Within PET-MAD-S 1.6 (machine-learned potential), TiPdSi₂ in Pmn2₁ (+1% axial strain in the [100] direction) is found to have a ΔE vs. the undeformed cell of 0.535 meV per atom and a stress along the uniaxial loading direction (positive for tension) of 1.197 GPa. Li₂Ag₄S₃ in P3̄m1 was studied in PBE+D3(BJ), where its E_f equals -0.33 eV atom⁻¹. SnPb₂SeTe₂ in P3̄m1 was studied in PBE0, where its computed energy gap equals 1.03 eV. PCl₃ in R3̄ (1 GPa) was studied in r2SCAN+D3(BJ), where its average volume per atom equals 26.2 Å3/atom.